Computed values

crystal & symmetry & system & method & remark & result \\
\hline
MgO & Fm-3m & Pt on Mg's site, net spin 2 μB at charge 0 and 1 μB at charge -1 & DD-r2SCAN & from an extrapolated curve; such barriers missed their lab check, and real ones can be far lower & classical electron-capture energy barrier from the crossing of the configuration-coordinate curves, initial charge 0 0.17 eV \\
3C-silicon carbide & - & silver substituting for silicon (Ag(Si)), total magnetic moment 2 μB for q = -1 and 1 μB for q = -2 & DD-r2SCAN & the spin is unsure; from an extrapolated curve; such barriers missed their lab check, and real ones can be far lower & classical electron-capture energy barrier from the crossing of the configuration-coordinate curves, initial charge -1 0.01 eV \\